First-principles data

Within PET-OMat-S (machine-learned potential), the rhombohedral Pb3Sn2STe4 (11-20) surface (R3m) (6.7 Å thin film) is found to have a surface energy σ of 0.34 J m-2.